First-principles data

Within r2SCAN, a Ga atom (bonded to 4 O; 2.82 Å from the defect) at interstitial H (charge -1; as H on metal; nearest metals Zn at 1.6 Å, Ga at 1.8 Å, Ga at 2.7 Å, Ga at 2.8 Å and Ga at 2.8 Å) in amorphous Ga-Zn oxide (Ga:Zn = 5:1) (remark: not checked against measurements; a learned potential made the glass; usually not the lowest form at this charge; without the cell's charged background, about 0.2 eV higher per unit of positive charge; with the core hole its sign may differ) is found to have an initial-state Ga 1s binding-energy shift (relative to its element's mean in the defect-free film) of 0.14 eV and an initial-state Ga 1s binding-energy shift (relative to the same atom without the defect) of -0.09 eV.

Within r2SCAN, a Ga atom (bonded to 5 O and 1 H; to 5 O without the defect; 1.80 Å from the defect) at an O vacancy with one H 4.2 Å away (charge -1; as H on metal; the missing O was bonded to 2 In and 2 Ga; the metals nearest to the vacant site are In at 1.6 Å, Zn at 1.8 Å, Ga at 1.9 Å, Ga at 3.1 Å and Ga at 3.6 Å) in amorphous InGaZnO_x (In/Ga/Zn molar ratio 2/3/1) (remark: not checked against measurements; a learned potential made the glass; it may ionize in a larger cell; metals trap two of the electrons, and in HSE06 such forms are almost never as stable as charge +1; without the cell's charged background, about 0.2 eV higher per unit of positive charge; with the core hole its sign may differ) is found to have an initial-state Ga 1s binding-energy shift (relative to its element's mean in the defect-free film) of -0.24 eV and an initial-state Ga 1s binding-energy shift (relative to the same atom without the defect) of -0.14 eV.

A Ga atom (bonded to 4 O; 3.90 Å from the defect) at interstitial H (charge +1; as a hydroxyl; nearest metals In at 2.6 Å, Zn at 2.7 Å, In at 2.7 Å, Ga at 2.7 Å and In at 3.0 Å) in amorphous InGaZnO_x (In/Ga/Zn molar ratio 2/1/2) was studied in r2SCAN (remark: not checked against measurements; a learned potential made the glass; without the cell's charged background, about 0.2 eV higher per unit of positive charge; with the core hole its sign may differ), where its initial-state Ga 1s binding-energy shift (relative to its element's mean in the defect-free film) equals 0.14 eV and its initial-state Ga 1s binding-energy shift (relative to the same atom without the defect) equals 0.01 eV.

Within r2SCAN, a Ga atom (with a share of the trapped electrons; neighbours O at 1.88, 1.95 and 2.03 Å; nearest metal Zn at 2.51 Å; 1.62 Å from the defect) at an O vacancy with one H 2.1 Å away (charge -1; as H on metal; the missing O was bonded to 1 Ga and 2 Zn; the metals nearest to the vacant site are Zn at 1.4 Å, Ga at 1.6 Å, Zn at 2.8 Å, Zn at 3.4 Å and Zn at 3.6 Å) in non-crystalline InGaZnO₄ (remark: not checked against measurements; a learned potential made the glass; metals trap two of the electrons, and in HSE06 such forms are almost never as stable as charge +1; without the cell's charged background, about 0.2 eV higher per unit of positive charge; with the core hole its sign may differ) is found to have an initial-state Ga 1s binding-energy shift (relative to its element's mean in the defect-free film) of -0.28 eV and an initial-state Ga 1s binding-energy shift (relative to the same atom without the defect) of -0.13 eV.

Within r2SCAN, a Ga atom (bonded to 4 O; 2.09 Å from the defect) at an O vacancy with one H 2.8 Å away (charge -1; as H on metal; the missing O was bonded to 2 Ga and 1 Zn; the metals nearest to the vacant site are Ga at 1.5 Å, Zn at 1.9 Å, Ga at 2.1 Å, Zn at 3.3 Å and Ga at 3.4 Å) in a-GaZnO (Ga:Zn = 1:1) (remark: not checked against measurements; a learned potential made the glass; metals trap two of the electrons; without the cell's charged background, about 0.2 eV higher per unit of positive charge; with the core hole its sign may differ) is found to have an initial-state Ga 1s binding-energy shift (relative to its element's mean in the defect-free film) of -0.47 eV and an initial-state Ga 1s binding-energy shift (relative to the same atom without the defect) of -0.27 eV.

A Ga atom (bonded to 4 O; 2.99 Å from the defect) at interstitial H (charge -1; as H on metal; nearest metals Ga at 1.8 Å, In at 1.9 Å, Ga at 2.8 Å, Ga at 3.0 Å and Zn at 3.2 Å) in amorphous InGaZnO_x (In/Ga/Zn molar ratio 1/4/1) was studied in r2SCAN (remark: not checked against measurements; a learned potential made the glass; usually not the lowest form at this charge; without the cell's charged background, about 0.2 eV higher per unit of positive charge; with the core hole its sign may differ), where its initial-state Ga 1s binding-energy shift (relative to its element's mean in the defect-free film) equals -0.05 eV and its initial-state Ga 1s binding-energy shift (relative to the same atom without the defect) equals -0.10 eV.

Within r2SCAN, a Ga atom (bonded to 5 O; 2.62 Å from the defect) at an O vacancy holding one H (charge -1; as H on metal; the missing O was bonded to 2 In and 1 Ga; nearest metals In at 1.9 Å, In at 1.9 Å, Ga at 1.9 Å, In at 3.3 Å and Ga at 3.5 Å) in a-InGaO (In:Ga = 1:2) (remark: not checked against measurements; a learned potential made the glass; metals trap two of the electrons, and in HSE06 such forms are almost never as stable as charge +1; without the cell's charged background, about 0.2 eV higher per unit of positive charge; with the core hole its sign may differ) is found to have an initial-state Ga 1s binding-energy shift (relative to its element's mean in the defect-free film) of 0.30 eV and an initial-state Ga 1s binding-energy shift (relative to the same atom without the defect) of 0.07 eV.

Within r2SCAN, a Ga atom (bonded to 4 O; 3.35 Å from the defect) at interstitial H (charge -1; as H on metal; nearest metals Zn at 1.6 Å, Zn at 1.7 Å, Ga at 3.3 Å, Zn at 3.4 Å and Zn at 3.5 Å) in a-GaZnO (Ga:Zn = 1:5) (remark: not checked against measurements; a learned potential made the glass; usually not the lowest form at this charge; includes a lasting rearrangement of the glass; without the cell's charged background, about 0.2 eV higher per unit of positive charge; with the core hole its sign may differ) is found to have an initial-state Ga 1s binding-energy shift (relative to its element's mean in the defect-free film) of 0.12 eV and an initial-state Ga 1s binding-energy shift (relative to the same atom without the defect) of 0.37 eV.

Within r2SCAN, a Ga atom (neighbours O at 1.81, 1.83, 1.83 and 1.88 Å; nearest metal Ga at 2.99 Å; 2.67 Å from the defect) at interstitial H (charge +1; as a hydroxyl; nearest metals Ga at 2.4 Å, Ga at 2.5 Å, Ga at 2.7 Å, Ga at 2.7 Å and In at 3.5 Å) in a-InGaO (In:Ga = 1:5) (remark: not checked against measurements; a learned potential made the glass; includes a lasting rearrangement of the glass; without the cell's charged background, about 0.2 eV higher per unit of positive charge; with the core hole its sign may differ) is found to have an initial-state Ga 1s binding-energy shift (relative to its element's mean in the defect-free film) of -0.20 eV and an initial-state Ga 1s binding-energy shift (relative to the same atom without the defect) of 0.21 eV.

A Ga atom (bonded to 4 O; 3.37 Å from the defect) at interstitial H (charge -1; as a hydroxyl; nearest metals Ga at 2.4 Å, Zn at 2.5 Å, Zn at 2.7 Å, Ga at 3.2 Å and Ga at 3.2 Å) in a-GaZnO (Ga:Zn = 2:1) was studied in r2SCAN (remark: not checked against measurements; a learned potential made the glass; metals trap two of the electrons; without the cell's charged background, about 0.2 eV higher per unit of positive charge; with the core hole its sign may differ), where its initial-state Ga 1s binding-energy shift (relative to its element's mean in the defect-free film) equals 0.08 eV and its initial-state Ga 1s binding-energy shift (relative to the same atom without the defect) equals -0.12 eV.

A Ga atom (bonded to 5 O; 3.14 Å from the defect) at an O vacancy (charge +2; the missing O was bonded to 3 In and 1 Ga; nearest metals In at 2.4 Å, In at 2.4 Å, Ga at 2.5 Å, In at 2.6 Å and Ga at 3.1 Å) in a-InGaO (In:Ga = 1:1) was studied in r2SCAN (remark: not checked against measurements; a learned potential made the glass; includes a lasting rearrangement of the glass; without the cell's charged background, about 0.2 eV higher per unit of positive charge; with the core hole its sign may differ), where its initial-state Ga 1s binding-energy shift (relative to its element's mean in the defect-free film) equals 0.10 eV and its initial-state Ga 1s binding-energy shift (relative to the same atom without the defect) equals -0.05 eV.

A Ga atom (bonded to 5 O; 3.79 Å from the defect) at an O vacancy (charge 0; the missing O was bonded to 1 In and 2 Ga; nearest metals In at 1.5 Å, Ga at 1.9 Å, In at 3.2 Å, Ga at 3.2 Å and Ga at 3.4 Å) in a-InGaO (In:Ga = 2:1) was studied in r2SCAN (remark: not checked against measurements; a learned potential made the glass; includes a lasting rearrangement of the glass; with the core hole its sign may differ), where its initial-state Ga 1s binding-energy shift (relative to its element's mean in the defect-free film) equals -0.08 eV and its initial-state Ga 1s binding-energy shift (relative to the same atom without the defect) equals -0.24 eV.

A Ga atom (bonded to 4 O; 3.98 Å from the defect) at an O vacancy (charge 0; the missing O was bonded to 4 Zn; nearest metals Zn at 1.4 Å, Zn at 1.4 Å, Zn at 1.7 Å, Zn at 3.1 Å and Zn at 3.4 Å) in a-GaZnO (Ga:Zn = 1:2) was studied in r2SCAN (remark: not checked against measurements; a learned potential made the glass; with the core hole its sign may differ), where its initial-state Ga 1s binding-energy shift (relative to its element's mean in the defect-free film) equals -0.05 eV and its initial-state Ga 1s binding-energy shift (relative to the same atom without the defect) equals -0.14 eV.

A Ga atom (bonded to 4 O; 3.66 Å from the defect) at an O vacancy (charge +2; the missing O was bonded to 2 Ga and 1 Zn; nearest metals Ga at 1.9 Å, Zn at 2.6 Å, Ga at 2.6 Å, Ga at 3.3 Å and Zn at 3.4 Å) in amorphous InGaZnO_x (In/Ga/Zn molar ratio 1/3/2) was studied in r2SCAN (remark: not checked against measurements; a learned potential made the glass; without the cell's charged background, about 0.2 eV higher per unit of positive charge; with the core hole its sign may differ), where its initial-state Ga 1s binding-energy shift (relative to its element's mean in the defect-free film) equals 0.30 eV and its initial-state Ga 1s binding-energy shift (relative to the same atom without the defect) equals 0.08 eV.

A Ga atom (bonded to 4 O; 3.92 Å from the defect) at an O vacancy with one H 2.8 Å away (charge -1; as H on metal; the missing O was bonded to 3 In; the metals nearest to the vacant site are In at 1.9 Å, In at 2.0 Å, In at 2.5 Å, In at 3.1 Å and In at 3.2 Å) in amorphous InGaZnO_x (In/Ga/Zn molar ratio 4/2/3) was studied in r2SCAN (remark: not checked against measurements; a learned potential made the glass; metals trap two of the electrons, and in HSE06 such forms are almost never as stable as charge +1; without the cell's charged background, about 0.2 eV higher per unit of positive charge; with the core hole its sign may differ), where its initial-state Ga 1s binding-energy shift (relative to its element's mean in the defect-free film) equals 0.00 eV and its initial-state Ga 1s binding-energy shift (relative to the same atom without the defect) equals -0.02 eV.

Within r2SCAN, a Ga atom (bonded to 4 O; 3.63 Å from the defect) at interstitial H (charge -1; as H on metal; nearest metals Zn at 1.7 Å, In at 2.0 Å, In at 2.8 Å, Zn at 3.1 Å and Ga at 3.4 Å) in amorphous InGaZnO_x (In/Ga/Zn molar ratio 1/1/2) (remark: not checked against measurements; a learned potential made the glass; usually not the lowest form at this charge; without the cell's charged background, about 0.2 eV higher per unit of positive charge; with the core hole its sign may differ) is found to have an initial-state Ga 1s binding-energy shift (relative to its element's mean in the defect-free film) of -0.18 eV and an initial-state Ga 1s binding-energy shift (relative to the same atom without the defect) of -0.12 eV.

Within r2SCAN, a Ga atom (bonded to 4 O; 1.73 Å from the defect) at an O vacancy (charge +2; the missing O was bonded to 1 In and 2 Ga; nearest metals Ga at 1.7 Å, In at 2.3 Å, Ga at 2.9 Å, Ga at 3.0 Å and In at 3.5 Å) in amorphous In-Ga-Zn oxide (In:Ga:Zn = 3:2:1) (remark: not checked against measurements; a learned potential made the glass; without the cell's charged background, about 0.2 eV higher per unit of positive charge; with the core hole its sign may differ) is found to have an initial-state Ga 1s binding-energy shift (relative to its element's mean in the defect-free film) of 0.20 eV and an initial-state Ga 1s binding-energy shift (relative to the same atom without the defect) of 0.24 eV.

A Ga atom (bonded to 4 O; 2.72 Å from the defect) at an O vacancy holding two H (charge +2; as one H on metal and a hydroxyl; the missing O was bonded to 3 Ga; nearest metals Ga at 1.9 Å, Ga at 2.3 Å, Ga at 2.5 Å, Ga at 2.7 Å and Ga at 2.9 Å) in non-crystalline Ga₂O₃ was studied in r2SCAN (remark: not checked against measurements; a learned potential made the glass; without the cell's charged background, about 0.2 eV higher per unit of positive charge; with the core hole its sign may differ), where its initial-state Ga 1s binding-energy shift (relative to its element's mean in the defect-free film) equals 0.35 eV and its initial-state Ga 1s binding-energy shift (relative to the same atom without the defect) equals 0.13 eV.

A Ga atom (bonded to 4 O and 1 H; to 5 O without the defect; 1.74 Å from the defect) at an O vacancy holding one H (charge -1; as H on metal; the missing O was bonded to 2 Ga and 2 Zn; nearest metals Zn at 1.3 Å, Ga at 1.9 Å, Ga at 2.4 Å, Zn at 2.5 Å and Zn at 2.9 Å) in amorphous InGaZnO_x (In/Ga/Zn molar ratio 1/1/4) was studied in r2SCAN (remark: not checked against measurements; a learned potential made the glass; metals trap two of the electrons, and in HSE06 such forms are almost never as stable as charge +1; without the cell's charged background, about 0.2 eV higher per unit of positive charge; with the core hole its sign may differ), where its initial-state Ga 1s binding-energy shift (relative to its element's mean in the defect-free film) equals 0.49 eV and its initial-state Ga 1s binding-energy shift (relative to the same atom without the defect) equals 0.23 eV.

Within r2SCAN, a Ga atom (bonded to 4 O; 3.36 Å from the defect) at an O vacancy holding two H (charge +2; as one H on metal and a hydroxyl; the missing O was bonded to 4 In; nearest metals In at 2.1 Å, In at 2.3 Å, In at 2.3 Å, In at 2.6 Å and Ga at 3.5 Å) in amorphous InGaZnO_x (In/Ga/Zn molar ratio 3/1/2) (remark: not checked against measurements; a learned potential made the glass; without the cell's charged background, about 0.2 eV higher per unit of positive charge; with the core hole its sign may differ) is found to have an initial-state Ga 1s binding-energy shift (relative to its element's mean in the defect-free film) of -0.16 eV and an initial-state Ga 1s binding-energy shift (relative to the same atom without the defect) of -0.17 eV.

Within r2SCAN, a Ga atom (bonded to 4 O; 2.88 Å from the defect) at interstitial H (charge -1; as a hydroxyl; nearest metals Ga at 2.4 Å, In at 2.5 Å, In at 2.6 Å, Ga at 2.9 Å and In at 3.1 Å) in amorphous InGaZnO_x (In/Ga/Zn molar ratio 3/1/1) (remark: not checked against measurements; a learned potential made the glass; it may ionize in a larger cell; metals trap two of the electrons, and in HSE06 such forms are almost never as stable as charge +1; includes a lasting rearrangement of the glass; without the cell's charged background, about 0.2 eV higher per unit of positive charge; with the core hole its sign may differ) is found to have an initial-state Ga 1s binding-energy shift (relative to its element's mean in the defect-free film) of 0.05 eV and an initial-state Ga 1s binding-energy shift (relative to the same atom without the defect) of 0.14 eV.

Within r2SCAN, a Ga atom (bonded to 4 O; 3.77 Å from the defect) at an O vacancy holding one H (charge -1; as H on metal; the missing O was bonded to 2 In and 2 Ga; nearest metals Ga at 1.8 Å, In at 2.3 Å, In at 2.6 Å, Ga at 3.4 Å and Ga at 3.5 Å) in a-InGaO (In:Ga = 3:1) (remark: not checked against measurements; a learned potential made the glass; the structure isn't a minimum in HSE06; it may ionize in a larger cell; metals trap two of the electrons, and in HSE06 such forms are almost never as stable as charge +1; includes a lasting rearrangement of the glass; without the cell's charged background, about 0.2 eV higher per unit of positive charge; with the core hole its sign may differ) is found to have an initial-state Ga 1s binding-energy shift (relative to its element's mean in the defect-free film) of -0.21 eV and an initial-state Ga 1s binding-energy shift (relative to the same atom without the defect) of 0.09 eV.